KRbCu2F6 [Fm-3m, No. 225] | PET-OMat-S (machine-learned potential) | incompressibility: 71 GPa
AuPd<sub>2</sub> [P6<sub>3</sub>/mmc], 6 GPa | DFT (LDA) | calculated energy gap: 0.00 eV
MoP<sub>3</sub>SbW [Cm] | WC | electronic density of states near the Fermi level (within about 0.2 eV): 0.184 states/eV per atom
h-BN [P63/mmc], +1.5% uniaxial strain along [0001], other dimensions held | rev-vdW-DF2 | lowest optical phonon frequency at Γ (imaginary shown as negative): 31.72 1/cm
CoCuNiSn [F-43m] | DFT-PBEsol | electronic density of states near the Fermi level (within about 0.2 eV): 0.877 states/eV per atom | mean Fermi velocity ⟨v<sub>F</sub>⟩: 3.473 10⁵ m/s | spin polarization P close to the Fermi level: -24.40 % | max. atomic spin moment m<sub>s</sub>: 0.425 Bohr magnetons | elastic stiffness coefficient c<sub>11</sub>: 163.3 GPa | elastic stiffness coefficient c<sub>12</sub>: 176.2 GPa
BaFe<sub>2</sub>S<sub>3</sub> [Cmcm], under uniaxial strain of +1.5% in the [100] direction | revPBE (remark: doubtful) | electronic density of states near the Fermi level (within about 0.4 eV): 0.667 states/eV per atom
WMoMnB2 [Cmmm] | SevenNet-l3i5 (machine-learned potential) | lowest optical phonon frequency at Γ (imaginary shown as negative): 109.2 1/cm
HfPtSe<sub>4</sub> [P2/m], ε<sub>biax</sub> = -3% in the (100) plane | rev-vdW-DF2 | E(ε) − E(0): 16.06 meV atom⁻¹ | mean in-plane stress σ<sub>∥</sub> (positive = tensile): -3.574 GPa
Pt<sub>4</sub>ScZr [F-43m] | DFT-PBE | electronic density of states near the Fermi level (within about 0.2 eV): 0.709 states/eV per atom
Cd<sub>3</sub>S<sub>2</sub>Te [P3m1] | DFT (r2SCAN) | elastic stiffness coefficient c<sub>33</sub>: 85.43 GPa | elastic stiffness coefficient c<sub>44</sub>: 12.83 GPa | VRH Poisson's ratio: 0.362 | longitudinal wave velocity of the polycrystalline aggregate: 3.760 km/s | transverse elastic wave velocity in the polycrystal: 1.750 km/s | θ<sub>D</sub> from elastic constants: 192.5 K
Sc5InN6 [Cmmm], +1.5% biaxial strain in the (100) plane, other dimensions held | optB88-vdW | m<sub>e</sub>*: 0.29 mₑ
CuMgZn [Imma], ε<sub>biax</sub> = +0.8% in the (001) plane | DFT-PBEsol | unit-cell parameter a: 5.034 Å | lattice parameter b: 5.080 Å | lattice parameter c: 6.981 Å | ρ<sub>calc</sub>: 5.701 g cm⁻³ | average distance from each atom to its closest neighbor: 2.628 Å | minimum distance from Mg to its nearest neighbors: 2.887 Å
InBAsSb [R3m] | PET-OMAD-S (machine-learned potential) | formation energy: 0.22 eV atom⁻¹
As<sub>2</sub>Ga<sub>3</sub>P [P3m1], at the lattice parameters of Al<sub>3</sub>PAs<sub>2</sub> | DFT-PBE | m<sub>e</sub>*: 0.04 mₑ
ordered Mg<sub>0.5</sub>Hg<sub>0.5</sub>Se [P3m1], under uniaxial strain of -2.25% in the [1-100] direction | DFT-PBEsol | E(ε) − E(0): 1.707 meV atom⁻¹ | σ<sub>uniaxial</sub> (tensile > 0): -0.850 GPa
B6Al2P7As [P3m1] | r2SCAN+rVV10 (remark: doubtful: it includes the strain energy of another functional's geometry) | formation energy: -0.26 eV atom⁻¹
Al<sub>2</sub>AsGa<sub>2</sub>Sb<sub>3</sub> [P-4m2] | DFT-PBE | mean atomic volume: 28.7 Å³/atom
Cs<sub>2</sub>FO<sub>3</sub>V [Pnma] | PBE+U | max. atomic spin moment m<sub>s</sub>: 0.000 Bohr magnetons
Sn<sub>3</sub>Zn [P6<sub>3</sub>/mmc] | DFT-PBEsol | unit-cell parameter a: 6.414 Å | lattice parameter c: 5.335 Å | ρ<sub>calc</sub>: 7.364 g cm⁻³ | average distance from each atom to its closest neighbor: 3.161 Å
CNbPV [P-6m2], -2.4% (10-10) biaxial strain, out-of-plane dimension fixed | DFT-PBEsol | average distance from each atom to its closest neighbor: 2.168 Å | minimum distance from C to its nearest neighbors: 2.038 Å | longest C bond length in the first coordination shell: 2.183 Å
C<sub>2</sub>PbSi<sub>2</sub>Sn [P3m1] | rev-vdW-DF2 | formation energy: 0.05 eV atom⁻¹
Ge<sub>6</sub>Mn<sub>3</sub>Ta<sub>3</sub>Y [P6mm] | DFT (r2SCAN) | magnetization M: 0.79 μB/atom
chalcopyrite GaLiTe<sub>2</sub> [I-42d] | DFT (r2SCAN) (remark: doubtful) | m<sub>e</sub>*: 0.54 mₑ
HfSe<sub>2</sub>Te<sub>2</sub>Ti [P2/m] | DFT-PBEsol | calculated energy gap: 0.00 eV
AuCo<sub>2</sub>V [P6<sub>3</sub>mc] | DFT-PBE | mean atomic volume: 14.4 Å³/atom
ordered Hf<sub>0.75</sub>Ti<sub>0.25</sub>O<sub>2</sub> [Pmm2] | SevenNet-l3i5 (machine-learned potential) | formation energy: -3.33 eV atom⁻¹
Ga<sub>2</sub>In<sub>2</sub>P<sub>3</sub>Sb [Cmm2] | PET-OMAD-S (machine-learned potential) | θ<sub>D</sub> from elastic constants: 283.9 K
ordered Ga<sub>0.5</sub>Al<sub>0.5</sub>N [C2/m], at the lattice parameters of ScAlN<sub>2</sub> | HSEsol | calculated energy gap: 2.13 eV
CGe<sub>5</sub>Si<sub>5</sub>Sn [Pm], under uniaxial strain of +1% in the [100] direction | GFN1-xTB (tight binding) | mean atomic volume: 21.3 Å³/atom
N<sub>6</sub>Nb<sub>2</sub>Ti<sub>3</sub>Zr [P4/mmm] | DFT (r2SCAN) | formation energy: -1.68 eV atom⁻¹
cubic Cl<sub>2</sub>Sr | DFT-PBEsol | lowest optical phonon frequency at Γ (imaginary shown as negative): 141.1 1/cm | ε<sub>∞</sub> (isotropic average): 3.017 | orientationally averaged refractive index in the long-wavelength limit: 1.737 | extraordinary minus ordinary refractive index: 0.000; vs observed: electronic permittivity = 2.72 (fluorite, low temperature), refractive index = 1.65 (at 589 nm)
LaO<sub>6</sub>SbTi<sub>2</sub> [Cm] | vdW-DF-C09 | formation energy: -2.93 eV atom⁻¹